Simulation summary

compound, symmetry, functional, formation energy [eV/atom]
La6FeCl11, C2/m, r2SCAN+rVV10, -2.36
monoclinic La6CoAu2, "P21/c, #14", r2SCAN, -0.41
Sc6Zn2CN, Fm-3m, r2SCAN, -0.81
hexagonal Ta2V3Cu, "P63/mmc, #194", r2SCAN, -0.04
CrRhAl2, Fm-3m, r2SCAN, -0.67
monoclinic Fe2PdBr8, "C2/m, #12", r2SCAN+U+rVV10, -0.53
monoclinic Y6Sn2AsTe3, "C2/m, #12", r2SCAN+rVV10, -1.45
In7Sn5, Pmm2, r2SCAN, 0.10